First-principles data

NH3* → NH2* + H* on Mo(110) precovered with 2.9 (CH3)3CN/nm², 1.75 nm² cell / rev-vdW-DF2 (remark: this method missed its lab check on clean surfaces' barriers) / reaction barrier measured from the adsorbed reactant: 0.65 eV / transition-state energy relative to the separately adsorbed products: 1.66 eV
transfer of the cyclo-CCH2CH2CHCHCH2CH2CH ligand from the Ru adatom of Ru(cyclo-CCH2CH2CHCHCH2CH2CH)* to the Ru(0001) surface / rev-vdW-DF2 (remark: this method missed its lab check; only an estimate, as no saddle converged) / reaction barrier measured from the adsorbed reactant: 1.02 eV